First-principles data

Crystal	Method	Remark	Result
GeTe (112̄0) [R3m] on a BaAgP (101̄2) [P6₃/mmc] substrate	r²SCAN+rVV10	-	work of separation 1.13 J/m²; shortest distance across 2.38 Å; interface dipole 1.47 eV
Ru2Si on Si(110), with segregated Sr	r²SCAN with HSE06 band edges	this method failed its lab check	electron barrier 0.53 eV; hole barrier 0.59 eV